We ran DFT-LDA on an antiparallel bilayer of ZrSe2 sliding from AbC AcB to AbC BaC stacking (under a vertical pressure of 2 GPa, sites lettered from the bottom, anions in capitals) (remark: not checked against measurements; rough, as the gap is nearly or fully closed) and found that its change in the electrostatic potential offset (upper vacuum plateau minus lower) is -266.8 mV, its switchable 2D polarization (half the absolute change in out-of-plane dipole moment per unit area) is 1.181 pC/m, its sliding activation barrier E_a is 23.28 meV per unit cell, its activation energy per unit area for layer sliding is 1.954 meV Å⁻² and its peak interlayer shear stress τ_max is 459 MPa.
When a bilayer of WSSe (S-W-Se from the bottom) sliding from AbA BaB to AbA CbC stacking (sites lettered from the bottom, anions in capitals) is calculated with HSE06-D3(BJ) on r2SCAN+rVV10 geometries (remark: not checked against measurements), the change in the electrostatic potential offset (upper vacuum plateau minus lower) is -11.0 mV and the switchable 2D polarization (half the absolute change in out-of-plane dipole moment per unit area) is 0.049 pC/m.
When a parallel bilayer of GaS sliding from AbbA BccB to AbbA CaaC stacking (sites lettered from the bottom, anions in capitals) is calculated with r2SCAN+rVV10 (remark: not checked against measurements), the change in the electrostatic potential offset (upper vacuum plateau minus lower) is 20.5 mV, the switchable 2D polarization (half the absolute change in out-of-plane dipole moment per unit area) is 0.091 pC/m, the binding energy per area between adjacent layers is 15.27 meV Å⁻², the sliding activation barrier E_a is 13.23 meV per unit cell, the activation energy per unit area for layer sliding is 1.194 meV Å⁻² and the monolayer 2D elastic constant C11 is 97.3 N/m.
We ran HSE06-D3(BJ) on r2SCAN+rVV10 geometries on a bilayer of WSSe (Se-W-S from the bottom) on MoSSe (Se-Mo-S from the bottom) sliding from AbA BaB to AbA CbC stacking (sites lettered from the bottom, anions in capitals, strained to a common lattice) (remark: not checked against measurements) and found that its change in the electrostatic potential offset (upper vacuum plateau minus lower) is 10.5 mV and its switchable 2D polarization (half the absolute change in out-of-plane dipole moment per unit area) is 0.046 pC/m.
When a 0°-twist heterobilayer with SnS2 above GaSe shifted laterally from AbbA BcA to AbbA CaB stacking (sites lettered from the bottom, anions in capitals, strained to a common lattice) is calculated with HSE06-D3(BJ) on r2SCAN+rVV10 geometries (remark: not checked against measurements), the change in the electrostatic potential offset (upper vacuum plateau minus lower) is 46.4 mV and the switchable 2D polarization (half the absolute change in out-of-plane dipole moment per unit area) is 0.206 pC/m.
We ran HSE06-D3(BJ) on r2SCAN+rVV10 geometries on a pair of identically oriented H-MoTe2 monolayers gliding over each other from AbA BcB to AbA CaC stacking (under a vertical pressure of 8 GPa, sites lettered from the bottom, anions in capitals) (remark: not checked against measurements) and found that its change in the electrostatic potential offset (upper vacuum plateau minus lower) is 281.0 mV and its switchable 2D polarization (half the absolute change in out-of-plane dipole moment per unit area) is 1.244 pC/m.
We ran HSE06-D3(BJ) on r2SCAN+rVV10 geometries on a bilayer of H-MoSTe (S-Mo-Te from the bottom) on MoSe2 sliding from AbA BaB to AbA CbC stacking (sites lettered from the bottom, anions in capitals, strained to a common lattice) (remark: not checked against measurements) and found that its change in the electrostatic potential offset (upper vacuum plateau minus lower) is -32.9 mV and its switchable 2D polarization (half the absolute change in out-of-plane dipole moment per unit area) is 0.145 pC/m.
We ran HSE06-D3(BJ) on r2SCAN+rVV10 geometries on an antiparallel bilayer of PtSe2 sliding from AbC AcB to AbC BaC stacking (at -2% biaxial strain, sites lettered from the bottom, anions in capitals) (remark: not checked against measurements) and found that its change in the electrostatic potential offset (upper vacuum plateau minus lower) is -151.5 mV and its switchable 2D polarization (half the absolute change in out-of-plane dipole moment per unit area) is 0.671 pC/m.
When an antiparallel bilayer of PtS2 sliding from AbC AcB to AbC BaC stacking (at -2% biaxial strain, sites lettered from the bottom, anions in capitals) is calculated with HSE06-D3(BJ) on r2SCAN+rVV10 geometries (remark: not checked against measurements), the change in the electrostatic potential offset (upper vacuum plateau minus lower) is -166.8 mV and the switchable 2D polarization (half the absolute change in out-of-plane dipole moment per unit area) is 0.739 pC/m.
When a bilayer of H-WSTe (Te-W-S from the bottom) on MoSe2 sliding from AbA BcB to AbA CaC stacking (sites lettered from the bottom, anions in capitals, strained to a common lattice) is calculated with HSE06-D3(BJ) on r2SCAN+rVV10 geometries (remark: not checked against measurements), the change in the electrostatic potential offset (upper vacuum plateau minus lower) is 68.3 mV and the switchable 2D polarization (half the absolute change in out-of-plane dipole moment per unit area) is 0.302 pC/m.
When a parallel bilayer of SnS2 on H-MoTe2 sliding from AbA BcA to AbA CaB stacking (sites lettered from the bottom, anions in capitals, strained to a common lattice) is calculated with HSE06-D3(BJ) on r2SCAN+rVV10 geometries (remark: not checked against measurements), the change in the electrostatic potential offset (upper vacuum plateau minus lower) is 152.5 mV and the switchable 2D polarization (half the absolute change in out-of-plane dipole moment per unit area) is 0.675 pC/m.